First-principles data

monoclinic HfNiZn$_{11}$ (C2/m, monoclinic)
functional: DFT-r2SCAN
absorptive part of the interband relative permittivity at 0.5 eV: 83
absorptive part of the interband relative permittivity at 0.75 eV: 64
absorptive part of the interband relative permittivity at 1 eV: 43
absorptive part of the interband relative permittivity at 1.25 eV: 29
absorptive part of the interband relative permittivity at 1.5 eV: 20
absorptive part of the interband relative permittivity at 2 eV: 21

Mn2CoZn (P4mm)
functional: DFT-r2SCAN
absorptive part of the interband relative permittivity at 0.5 eV: 32
absorptive part of the interband relative permittivity at 0.75 eV: 31
absorptive part of the interband relative permittivity at 1 eV: 14
absorptive part of the interband relative permittivity at 1.25 eV: 17
absorptive part of the interband relative permittivity at 1.5 eV: 19
absorptive part of the interband relative permittivity at 2 eV: 27

trigonal EuZn$_2$Sb$_2$ (P$\bar{3}$m1, trigonal)
functional: r²SCAN+rVV10
absorptive part of the interband relative permittivity at 0.5 eV: 10
absorptive part of the interband relative permittivity at 0.75 eV: 7.9
absorptive part of the interband relative permittivity at 1 eV: 6.3
absorptive part of the interband relative permittivity at 1.25 eV: 4.3
absorptive part of the interband relative permittivity at 1.5 eV: 3.3
absorptive part of the interband relative permittivity at 2 eV: 11

cubic RuZn$_3$ (Pm$\bar{3}$m, cubic)
functional: DFT-r2SCAN
absorptive part of the interband relative permittivity at 3 eV: 9.5
absorptive part of the interband relative permittivity at 5 eV: 6.6

monoclinic Ti$_3$Cu$_2$Ga$_4$ (C2/m, monoclinic)
functional: DFT-r2SCAN
absorptive part of the interband relative permittivity at 3 eV: 13
absorptive part of the interband relative permittivity at 5 eV: 18

cubic Sc$_3$SnB (Pm$\bar{3}$m, cubic)
functional: DFT-r2SCAN
absorptive part of the interband relative permittivity at 0.5 eV: 17
absorptive part of the interband relative permittivity at 0.75 eV: 14
absorptive part of the interband relative permittivity at 1 eV: 13
absorptive part of the interband relative permittivity at 1.25 eV: 18
absorptive part of the interband relative permittivity at 1.5 eV: 20
absorptive part of the interband relative permittivity at 2 eV: 17

tetragonal Th$_2$CuC$_2$ (I4/mmm, tetragonal)
functional: DFT-r2SCAN
absorptive part of the interband relative permittivity at 3 eV: 8.2
absorptive part of the interband relative permittivity at 5 eV: 8.5

orthorhombic Sc$_2$CoNiGa$_4$ (Amm2, orthorhombic)
functional: DFT-r2SCAN
absorptive part of the interband relative permittivity at 0.5 eV: 50
absorptive part of the interband relative permittivity at 0.75 eV: 29
absorptive part of the interband relative permittivity at 1 eV: 20
absorptive part of the interband relative permittivity at 1.25 eV: 23
absorptive part of the interband relative permittivity at 1.5 eV: 24
absorptive part of the interband relative permittivity at 2 eV: 18

tetragonal Y$_2$Rh$_4$Ga$_3$Al (P$\bar{4}$m2, tetragonal)
functional: DFT-r2SCAN
absorptive part of the interband relative permittivity at 0.5 eV: 69
absorptive part of the interband relative permittivity at 0.75 eV: 46
absorptive part of the interband relative permittivity at 1 eV: 37
absorptive part of the interband relative permittivity at 1.25 eV: 30
absorptive part of the interband relative permittivity at 1.5 eV: 26
absorptive part of the interband relative permittivity at 2 eV: 15

La3Pd8Cu (R3m)
functional: DFT-r2SCAN
absorptive part of the interband relative permittivity at 0.5 eV: 59
absorptive part of the interband relative permittivity at 0.75 eV: 41
absorptive part of the interband relative permittivity at 1 eV: 36
absorptive part of the interband relative permittivity at 1.25 eV: 28
absorptive part of the interband relative permittivity at 1.5 eV: 29
absorptive part of the interband relative permittivity at 2 eV: 20

orthorhombic HfZr$_2$Ir$_2$PdAl$_3$ (Amm2, orthorhombic)
functional: DFT-r2SCAN
absorptive part of the interband relative permittivity at 0.5 eV: 49
absorptive part of the interband relative permittivity at 0.75 eV: 21
absorptive part of the interband relative permittivity at 1 eV: 22
absorptive part of the interband relative permittivity at 1.25 eV: 27
absorptive part of the interband relative permittivity at 1.5 eV: 27
absorptive part of the interband relative permittivity at 2 eV: 26

cubic Y$_4$RhGa$_{12}$ (Im$\bar{3}$m, cubic)
functional: DFT-r2SCAN
absorptive part of the interband relative permittivity at 0.5 eV: 101
absorptive part of the interband relative permittivity at 0.75 eV: 70
absorptive part of the interband relative permittivity at 1 eV: 36
absorptive part of the interband relative permittivity at 1.25 eV: 42
absorptive part of the interband relative permittivity at 1.5 eV: 37
absorptive part of the interband relative permittivity at 2 eV: 23

monoclinic Ta$_2$RuRh (C2/m, monoclinic)
functional: DFT-r2SCAN
absorptive part of the interband relative permittivity at 3 eV: 22
absorptive part of the interband relative permittivity at 5 eV: 14

monoclinic La$_6$P$_5$F (C2/m, monoclinic)
functional: r²SCAN+rVV10
absorptive part of the interband relative permittivity at 3 eV: 5.9
absorptive part of the interband relative permittivity at 5 eV: 6.3

Hf4SiC2S (P-6m2)
functional: DFT-r2SCAN
absorptive part of the interband relative permittivity at 3 eV: 11
absorptive part of the interband relative permittivity at 5 eV: 7.8

hexagonal Mg$_3$Ir$_3$Zn$_2$B (P$\bar{6}$2m, hexagonal)
functional: DFT-r2SCAN
absorptive part of the interband relative permittivity at 3 eV: 17
absorptive part of the interband relative permittivity at 5 eV: 7.7